Simulation summary

When a hcp silver(10-10) slab [P6<sub>3</sub>/mmc] (7.4 Å film) is calculated with WC, the average DOS within approximately ±0.2 eV of the Fermi level is 0.295 states/eV per atom.

When a slab cut parallel to the (111) plane of gold (Au) (about 12 Å thick, with Pt for the outermost Au) is calculated with LDA, the work function φ is 6.18 eV.

We ran PBE on the (11-20) surface of Cd2AsCl [P3m1] (6.7 Å film) and found that its calculated minimum direct band gap is 1.039 eV.

When a slab cut parallel to the (001) plane of nickel monosilicide (NiSi) (about 8 Å thick, with Ge for the outermost Si) is calculated with PBE, the average DOS within approximately ±0.2 eV of the Fermi level is 0.381 states/eV per atom.

When CsBiO3 [Pm-3m] is calculated with MACE-MPA-0 (machine-learned potential), the G<sub>Hill</sub> is 40.60 GPa, the isotropic Young's modulus in the Voigt–Reuss–Hill (VRH) scheme is 100.3 GPa, the C<sub>11</sub> is 117.0 GPa, the C<sub>12</sub> is 35.97 GPa, the C<sub>44</sub> is 40.68 GPa and the ν<sub>H</sub> is 0.235.

When an AgCu<sub>2</sub>Sn(010) slab [P2<sub>1</sub>/m] (4.3 Å film) is calculated with r2SCAN, the average DOS within approximately ±0.2 eV of the Fermi level is 0.501 states/eV per atom.

We ran r2SCAN on an ε-Au<sub>3</sub>In(100) slab (7.1 Å film) (remark: doubtful: it includes the strain energy of another functional's geometry) and found that its specific surface energy is 0.68 J/m^2.

When the neutral nitrogen vacancy (VN) (next to 1 In and 5 Sc) in Sc<sub>5</sub>In<sub>2</sub>N<sub>7</sub> [C2/m] (42-atom cell, from the pure elements) is calculated with PBEsol (remark: doubtful: it includes the strain energy of another functional's geometry), the E<sub>form</sub> is 2.91 eV.

We ran PBEsol on PtCu<sub>5</sub> [P-3m1] and found that its formation enthalpy is -0.03 eV per atom.

We ran PBEsol on substitutional iron on the silicon site (FeSi) (site 3 of 3) in PbSi<sub>3</sub>C<sub>4</sub> [P3m1] (1 in 12) and found that its total magnetic moment per cell is 2.001 Bohr magnetons and its maximum spin magnetic moment on a single atom is 1.400 Bohr magnetons.

When the neutral selenium vacancy (VSe) in BeZn<sub>3</sub>S<sub>3</sub>Se [R3m] (32-atom cell) is calculated with PBEsol+D3(BJ), the calculated largest spacing between adjacent energy levels near the Fermi level is 1.417 eV and the calculated energy gap between occupied and unoccupied states is 1.417 eV.

We ran PBEsol on a neutral gallium-on-arsenic antisite (GaAs) (site 2 of 6) in In<sub>3</sub>GaAl<sub>2</sub>As<sub>6</sub> [P3m1] (36-atom cell, from the pure elements) and found that its E<sub>form</sub> is 1.89 eV.